Simulation summary

TlPtH2Cl8 (C2/m) was studied in r²SCAN+rVV10 shifted to the HSE06 gap, where its principal refractive index at 589 nm (15° from b) equals 2.12, its refractive index at 589 nm in a direction 15° from the a axis equals 2.16 and its RI at 589 nm (close to the ab-plane normal) equals 2.62.